Simulation summary

formula & system & method & remark & mean octahedron–anion–octahedron bond angle [deg] & largest absolute difference between a cell angle and 90° [deg] \\
\hline
perovskite SrTiO3:Ca,Hf (1 Ca_Sr + 1 Hf_Ti per 8 f.u.) & one SQS supercell relaxed to zero stress, P1 symmetry, pseudocubic a ≤ b ≤ c & DFT-LDA & not checked against measurements; the perovskite cell's tilts and polarity may come from its cation order & 164.9 & 0.1 \\
perovskite cell of 8 BaZrO3 units with 1 of its barium atoms replaced by calcium & relaxed to zero stress, space group Pm, pseudocubic lattice a ≤ b ≤ c & DFT-LDA & not checked against measurements; the perovskite cell's tilts and polarity may come from its cation order & 167.3 & 0.1 \\